Formula  Symmetry  Theory  ΔEf [eV per atom]
Gd3Mn2C6  P63/m, #176  r²SCAN  -0.32